First-principles data

With r²SCAN, we obtain for YCoSi3 (space group Cmcm, No. 63) a computed energy gap of 0.00 eV.

With GGA-PBE, we obtain for UAu2Cd2 (space group I4/mmm, No. 139) a max. atomic moment of 2.58 Bohr magnetons, a volume magnetization μ0M of 0.00 T, a magnitude of the spin polarisation of the Fermi-level density of states of 0.0 % and a ferromagnetic stabilization energy relative to the lowest competing magnetic order of -11.5 meV per magnetic atom.